Simulation summary

monoclinic Hf$_{4}$S$_{5}$TeSe$_{2}$ (Cm) was studied in PET-OMat-S (machine-learned potential), where its lowest Γ-point phonon frequency excluding acoustic modes (imaginary reported as negative) equals 45.52 1/cm.
Cu2ZnSnS4 (I-4) was studied in MACE-MPA-0 (machine-learned potential), where its energy relative to the Pmn21 phase equals -5.44 meV per atom.
Within SCAN, orthorhombic molybdic oxide (MoO$_{3}$) (Cmcm) (remark: doubtful: it includes the strain energy of another functional's geometry) is found to have an enthalpy of formation of -2.07 eV atom⁻¹. When MoO3 (molybdite, Pnma) is measured, the formation enthalpy is -1.931 eV/atom (298 K).
hexagonal LaCu$_{2}$ (P6/mmm) (at p = 6 GPa) was studied in PBE, where its N(E) within ~0.2 eV of E$_{F}$ equals 0.606 states/eV per atom and its Fermi velocity averaged over the Fermi surface equals 5.297 10⁵ m/s.
cubic NbTaMo$_{2}$ (Fm$\bar{3}$m) was studied in PBEsol, where its cell parameter a equals 6.385 Å, its calculated density equals 11.88 g/cm3, its mean distance to the closest neighbouring atom equals 2.765 Å, its min. Ta–1NN distance equals 2.765 Å and its longest center-to-vertex distance in the Ta coordination polyhedron equals 2.765 Å.
Within PET-OMat-S (machine-learned potential), orthorhombic Nb$_{7}$MoN$_{8}$ (Pmm2) is found to have an enthalpy of formation of -0.96 eV atom⁻¹.
Mg3CdZn4O8 (Pm) (+3% biaxial strain in the (001) plane) was studied in PBE, where its cell parameter a equals 5.946 Å, its length of lattice vector b equals 3.434 Å, its length of lattice vector c equals 10.29 Å, its calculated density equals 4.540 g/cm3, its mean distance to the closest neighbouring atom equals 2.020 Å and its min. Mg–1NN distance equals 1.950 Å.
Within rigid-ion Morse (force field), cubic BaSrZrTiO$_{6}$ (F$\bar{4}$3m) ((001)-plane biaxial strain: +2%, cell clamped out of plane) is found to have a strain-induced change in total energy of 12.21 meV per atom and a mean in-plane stress (negative in compression) of 6.853 GPa.
orthorhombic Fe$_{3}$CoPdNi (Amm2) (uniaxial [001] strain of -0.75%) was studied in PBEsol, where its net spin moment equals 1.73 μB per atom.
orthorhombic GeSi$_{5}$ (Pmma) (uniaxial ε_[010] = -2.4%, ε$_{⊥}$ = 0) was studied in HSE06@PBE, where its computed E$_{g}$ (direct) equals 0.973 eV.
A sheet of BiSbSe3 was studied in HSE06, where its computed band gap equals 1.18 eV.
Within rSCAN, monoclinic copper divanadate (Cu$_{2}$V$_{2}$O$_{7}$) (C2/m) is found to have a computed band gap of 1.29 eV. In the lab, Cu2V2O7 (phase not stated) shows a band gap of 2.2 eV (sonication-assisted sol-gel sample).